{"formula": "BiPd2O4", "sg": "I41/a", "xc": "DFT (r2SCAN)", "nearest neighbours (Pd–O) [Å]": 2.00, "nearest neighbours (Bi–O) [Å]": 2.39}
{"formula": "Cl6 Fe1 Th1", "sg": "C2/c", "xc": "r2SCAN+U+rVV10", "band centre from the valence band top (filled shells, Cl 3p) [eV]": -2.35}
{"formula": "Ba1 O5 Pr2 Zn1", "sg": "I4/mcm", "xc": "DFT (r2SCAN)", "quadrupole coupling size (Zn) [MHz]": 17.6, "highest NQR line (Zn) [MHz]": 5.28}
{"formula": "NdNi2B2C", "sg": "I4/mmm", "xc": "DFT (r2SCAN)", "field gradient Vzz (Ni) [×10²¹ V/m²]": 3.30, "field gradient's asymmetry (Ni)": 0.00, "quadrupole coupling size (Ni) [MHz]": 12.9, "highest NQR line (Ni) [MHz]": 6.47, "field gradient Vzz (B) [×10²¹ V/m²]": -1.20, "field gradient's asymmetry (B)": 0.00}
{"formula": "Mg1 Pd6 Rh1", "sg": "P4/mmm", "xc": "DFT (r2SCAN)", "net magnetic moment [μB/atom]": 0.33}
{"formula": "Se3 Zr2", "sg": "Cc", "xc": "DFT (r2SCAN)", "elastic constant (C11) [GPa]": 125, "elastic constant (C12) [GPa]": 39.3, "elastic constant (C13) [GPa]": 47.0, "elastic constant (C22) [GPa]": 121, "elastic constant (C23) [GPa]": 45.9, "elastic constant (C33) [GPa]": 112}
{"formula": "F5 Fe1 In1", "sg": "Immm", "xc": "r2SCAN+U", "mean Bader basin volume (Fe) [Å³]": 11.8, "mean Bader basin volume (In) [Å³]": 10.8, "mean Bader basin volume (F) [Å³]": 16.4}
{"formula": "La5Pt2Bi", "sg": "I4/mcm", "xc": "DFT (r2SCAN)", "mean Bader charge (La) [e]": 1.21, "mean Bader charge (Pt) [e]": -2.13, "mean Bader charge (Bi) [e]": -1.78}
{"formula": "LaAu3Ge", "sg": "Cm", "xc": "DFT (r2SCAN)", "nearest neighbours (Au–Ge) [Å]": 2.46, "nearest neighbours (La–Au) [Å]": 3.29}
{"formula": "Ca1 Ir1 O8 Ti2", "sg": "Cmmm", "xc": "DFT (r2SCAN)", "elastic constant (C44) [GPa]": 2.1, "elastic constant (C55) [GPa]": 126, "elastic constant (C66) [GPa]": 17.4}
{"formula": "LaAu2Zn5", "sg": "Immm", "xc": "DFT (r2SCAN)", "plasma frequency [eV]": 5.44, "rms Fermi velocity [×10⁵ m/s]": 6.88, "resistivity times mean free path [×10⁻¹⁶ Ω m²]": 12.0, "lowest plasma frequency [eV]": 4.44, "highest plasma frequency [eV]": 6.03, "resistivity times mean free path along best axis [×10⁻¹⁶ Ω m²]": 9.48}
{"formula": "As1 Hf1 Zr1", "sg": "P-62m", "xc": "DFT (r2SCAN)", "quadrupole coupling size (Zr) [MHz]": 21.9, "highest NQR line (Zr) [MHz]": 6.33}
{"formula": "Ga1 In3 Mg1", "sg": "P-1", "xc": "DFT (r2SCAN)", "remark": "metallic, and in good metals electrons carry most of the heat", "bulk over shear modulus": 3.17, "longitudinal sound speed [km/s]": 3.17, "transverse sound speed [km/s]": 1.50, "mean sound speed [km/s]": 1.68, "Debye temperature [K]": 175, "minimum lattice thermal conductivity [W/(m K)]": 0.42}
{"formula": "F1 I1 O1 Ra2", "sg": "C2/m", "xc": "r2SCAN+rVV10", "electron density of states mass [m_e]": 0.35, "effective density of conduction states at 300 K [per cm³]": 5.2e+18, "distance to the next conduction band [eV]": 1.25, "hole mass [m_e]": 5.3, "hole density of states mass [m_e]": 11, "effective density of valence states at 300 K [per cm³]": 9.1e+20}
{"formula": "Fe9 La1 Ti2", "sg": "R-3m", "xc": "DFT (r2SCAN)", "electrons per atom (filled shells, La 5d)": 2.8, "band centre from the Fermi level (filled shells, La 5d) [eV]": -2.64, "electrons per atom (filled shells, La 4f)": 0.3, "band centre from the Fermi level (filled shells, La 4f) [eV]": -1.64, "electrons per atom (filled shells, Ti 3d)": 2.8, "band centre from the Fermi level (filled shells, Ti 3d) [eV]": -1.85}
{"formula": "SrZn3Ge2", "sg": "C2/m", "xc": "DFT (r2SCAN)", "field gradient Vzz (Sr) [×10²¹ V/m²]": 0.64, "field gradient's asymmetry (Sr)": 0.73, "quadrupole coupling size (Sr) [MHz]": 4.74, "highest NQR line (Sr) [MHz]": 0.755}